First-principles data

When Nb substituting for Mo (6-fold site) in WMo9Ge6 [C2] (1 in 18) is calculated with MS0, the density of states within about 0.4 eV of the Fermi level is 0.631 states/eV per atom.
We ran DFT-HSE06 on the (001) surface of Pt5PdCu6 [P2/m] (13.0 Å film) and found that its density of states within about 0.2 eV of the Fermi level is 0.392 states/eV per atom.
We ran DFT-PBEsol on Gd substituting for La in La2Cu2O5 [Pbam] (1 in 8) and found that its lattice constant a is 5.432 Å, its lattice constant b is 10.35 Å, its lattice constant c is 3.839 Å and its change in volume per atom is -0.436 %.
We ran DFT-HSE06 on P substituting for O (next to 2 Ca and 2 Sn) in CaSnO3 [Pnma] (1 in 24) and found that its computed widest gap near the Fermi level is 2.066 eV, its computed gap between filled and empty levels is 2.066 eV, its net spin moment of the cell is 1 μB and its largest spin moment on one atom is 0.498 μB. Experimentally, undoped CaSnO3 (orthorhombic perovskite, Pnma) has a band gap of 4.4 eV.